Crystal	Space group	Functional	Remark	Energy relative to the composition-weighted average of KCu2NbS4 and TlCu2NbS4 in their Ama2 forms [meV atom⁻¹]
KTlCu4Nb2S8	Pm	DFT (r2SCAN)	doubtful: the cell and its end members may not have kept one structure	-0.164